{"formula": "fluorinated monoclinic HfO2(-111), with 18.3 F per nm²", "case": "surface Hf atom (bonded to 7 O and F; 5.5 Å below the adsorbate-free surface's top heavy atom) beside intact adsorbed InMe3, coverage 0.76 per nm²", "xc": "HSE06 ΔSCF on r2SCAN+rVV10 geometries", "remark": "its lab check passed, but had no case like this; the surface is metastable, as it has a lower form; partly dissociated, with a bond stretched by over 18%; its calibration, in a metal, may not carry over; at best metastable, as a reacted form is lower; a bond of the surface opens; less sure for a transition metal in a compound", "binding energy E_b of the hafnium 4f7/2 level with respect to the vacuum level of the surface without adsorbates (calibrated to one measured line) [eV]": 23.95}